DFT results

WRh2Ir (No. 63) by DFT (r2SCAN) => interband ε2 (0.5 eV) 51, interband ε2 (0.75 eV) 48, interband ε2 (1 eV) 38, interband ε2 (1.25 eV) 31, interband ε2 (1.5 eV) 35, interband ε2 (2 eV) 42
ZrPtIn (No. 190) by DFT (r2SCAN) => interband ε2 (3 eV) 15, interband ε2 (5 eV) 12
MgPd4Ga3 (R-3m) by DFT (r2SCAN) => interband ε2 (0.5 eV) 109, interband ε2 (0.75 eV) 37, interband ε2 (1 eV) 12, interband ε2 (1.25 eV) 5.3, interband ε2 (1.5 eV) 3.1, interband ε2 (2 eV) 3.2
YAgPd6O8 (No. 200) by DFT (r2SCAN) => interband ε2 (0.5 eV) 13, interband ε2 (0.75 eV) 6.9, interband ε2 (1 eV) 8.1, interband ε2 (1.25 eV) 13, interband ε2 (1.5 eV) 13, interband ε2 (2 eV) 10
Sr4Pt (No. 221) by DFT (r2SCAN) => interband ε2 (3 eV) 4.3, interband ε2 (5 eV) 1.9
hexagonal Pd2Si by DFT (r2SCAN) => interband ε2 (0.5 eV) 13, interband ε2 (0.75 eV) 22, interband ε2 (1 eV) 16, interband ε2 (1.25 eV) 18, interband ε2 (1.5 eV) 23, interband ε2 (2 eV) 20
Lu2FeB6 (No. 55) by DFT (r2SCAN) => interband ε2 (0.5 eV) 17, interband ε2 (0.75 eV) 17, interband ε2 (1 eV) 18, interband ε2 (1.25 eV) 17, interband ε2 (1.5 eV) 19, interband ε2 (2 eV) 19
CaSn5 (Immm) by DFT (r2SCAN) => interband ε2 (3 eV) 8.5, interband ε2 (5 eV) 5.3
Mg15Ga (No. 187) by DFT (r2SCAN) => interband ε2 (3 eV) 2.7, interband ε2 (5 eV) 0.51
La2Ag3Ga5 (No. 72) by DFT (r2SCAN) => interband ε2 (3 eV) 13, interband ε2 (5 eV) 6.3
HfTiMoCu (No. 216) by DFT (r2SCAN) => interband ε2 (3 eV) 20, interband ε2 (5 eV) 8.5
Mg5Rh6Sb (No. 71) by DFT (r2SCAN) => interband ε2 (0.5 eV) 40, interband ε2 (0.75 eV) 32, interband ε2 (1 eV) 23, interband ε2 (1.25 eV) 18, interband ε2 (1.5 eV) 19, interband ε2 (2 eV) 17
SrAlSn2 (P21/m) by DFT (r2SCAN) => interband ε2 (0.5 eV) 18, interband ε2 (0.75 eV) 12, interband ε2 (1 eV) 13, interband ε2 (1.25 eV) 13, interband ε2 (1.5 eV) 13, interband ε2 (2 eV) 19
Sr5MgAg2 (I4/mcm) by DFT (r2SCAN) => interband ε2 (3 eV) 2.5, interband ε2 (5 eV) 2.0
NiAuS2 (No. 166) by DFT (r2SCAN) => interband ε2 (0.5 eV) 11, interband ε2 (0.75 eV) 5.4, interband ε2 (1 eV) 12, interband ε2 (1.25 eV) 27, interband ε2 (1.5 eV) 11, interband ε2 (2 eV) 9.8
Ti4Nb4Mo3 (No. 12) by DFT (r2SCAN) => interband ε2 (0.5 eV) 156, interband ε2 (0.75 eV) 76, interband ε2 (1 eV) 48, interband ε2 (1.25 eV) 37, interband ε2 (1.5 eV) 30, interband ε2 (2 eV) 22
Fe2RhGa (F-43m) by DFT (r2SCAN) => interband ε2 (3 eV) 19, interband ε2 (5 eV) 7.9
MoPd (No. 51) by DFT (r2SCAN) => interband ε2 (3 eV) 27, interband ε2 (5 eV) 10
TmAgSn (No. 186) by DFT (r2SCAN) => interband ε2 (3 eV) 13, interband ε2 (5 eV) 7.7
Pt4ZnAl3 (No. 139) by DFT (r2SCAN) => interband ε2 (0.5 eV) 31, interband ε2 (0.75 eV) 17, interband ε2 (1 eV) 11, interband ε2 (1.25 eV) 9.0, interband ε2 (1.5 eV) 7.4, interband ε2 (2 eV) 8.3
Mg6RhGa2 (No. 189) by DFT (r2SCAN) => interband ε2 (3 eV) 13, interband ε2 (5 eV) 2.7
La3RhAg (No. 63) by DFT (r2SCAN) => interband ε2 (0.5 eV) 84, interband ε2 (0.75 eV) 54, interband ε2 (1 eV) 37, interband ε2 (1.25 eV) 26, interband ε2 (1.5 eV) 22, interband ε2 (2 eV) 16
MoRh5In4 (No. 123) by DFT (r2SCAN) => interband ε2 (3 eV) 14, interband ε2 (5 eV) 7.6
Y4P3 (R-3m) by r²SCAN+rVV10 => interband ε2 (3 eV) 8.8, interband ε2 (5 eV) 7.1
HoPt2In (No. 194) by DFT (r2SCAN) => interband ε2 (0.5 eV) 92, interband ε2 (0.75 eV) 49, interband ε2 (1 eV) 29, interband ε2 (1.25 eV) 20, interband ε2 (1.5 eV) 17, interband ε2 (2 eV) 13
PdAu2Sn2Sb2 (No. 12) by DFT (r2SCAN) => interband ε2 (3 eV) 10, interband ε2 (5 eV) 4.5
Sc6RuPd (I4/mmm) by DFT (r2SCAN) => interband ε2 (3 eV) 11, interband ε2 (5 eV) 7.0
TiPdCuAu (No. 119) by DFT (r2SCAN) => interband ε2 (3 eV) 21, interband ε2 (5 eV) 6.1
Mg2Pd5SnSi2 (No. 127) by DFT (r2SCAN) => interband ε2 (3 eV) 8.2, interband ε2 (5 eV) 6.6
Sc2Ag4Zn5 (No. 69) by DFT (r2SCAN) => interband ε2 (0.5 eV) 87, interband ε2 (0.75 eV) 53, interband ε2 (1 eV) 40, interband ε2 (1.25 eV) 28, interband ε2 (1.5 eV) 22, interband ε2 (2 eV) 14
YNiAl2 (No. 65) by DFT (r2SCAN) => interband ε2 (3 eV) 8.7, interband ε2 (5 eV) 8.4
MgRh6Bi4 (No. 187) by DFT (r2SCAN) => interband ε2 (0.5 eV) 52, interband ε2 (0.75 eV) 38, interband ε2 (1 eV) 31, interband ε2 (1.25 eV) 28, interband ε2 (1.5 eV) 24, interband ε2 (2 eV) 20